First-principles data

Pt₂SnHfS₈ (P2/m, monoclinic) ((001) in-plane biaxial strain of +2%) was studied in r2SCAN+rVV10, where its distance from hafnium to the furthest atom in its first coordination sphere equals 2.581 Å and its ε_⊥ (normal to the (001) plane) equals -2.504 %. Within HSE06 hybrid DFT, HfMnCu₂S₄ (I4̄2m, tetragonal) ((010) in-plane biaxial strain of +2%) is found to have a distance from hafnium to the furthest atom in its first coordination sphere of 2.418 Å and an ε_⊥ (normal to the (010) plane) of -1.850 %. HfZrSi4C6 (Cm) (+2% biaxial strain in the (001) plane) was studied in HSE06 hybrid DFT, where its distance from hafnium to the furthest atom in its first coordination sphere equals 2.213 Å and its ε_⊥ (normal to the (001) plane) equals -2.019 %. Ni₄Zr₂HfGe₄ (Immm, orthorhombic) was studied in r2SCAN meta-GGA, where its distance from hafnium to the furthest atom in its first coordination sphere equals 2.750 Å. AlNbHf₂ (Cmcm, orthorhombic) (-1% [001] uniaxial strain) was studied in r2SCAN meta-GGA, where its distance from hafnium to the furthest atom in its first coordination sphere equals 3.319 Å and its average transverse strain equals 0.296 %. Mo₄ZrHfO₁₆ (C2, monoclinic) (at 20 GPa) was studied in r2SCAN meta-GGA, where its distance from hafnium to the furthest atom in its first coordination sphere equals 2.149 Å and its relative change in volume ΔV/V_0 equals -13.91 %. Within r2SCAN meta-GGA, HfZr5GaSb2 (Amm2) (-2% biaxial strain in the (001) plane) is found to have a distance from hafnium to the furthest atom in its first coordination sphere of 3.358 Å and an ε_⊥ (normal to the (001) plane) of 1.566 %. Hf12Te3S (P1) (+2.4% biaxial strain in the (001) plane) was studied in r2SCAN meta-GGA, where its distance from hafnium to the furthest atom in its first coordination sphere equals 3.665 Å and its ε_⊥ (normal to the (001) plane) equals -1.645 %.